{"formula": "SrSiF", "sg": "R-3m, rhombohedral", "xc": "HSE", "theoretical minimum direct band gap [eV]": 2.00, "theoretical E_gap with SO coupling [eV]": 1.51}
{"formula": "URbO3I", "sg": "P2_1/m, monoclinic", "xc": "HSE", "theoretical minimum direct band gap [eV]": 2.64, "theoretical E_gap with SO coupling [eV]": 2.12, "theoretical lowest direct energy gap with spin–orbit effects [eV]": 2.12}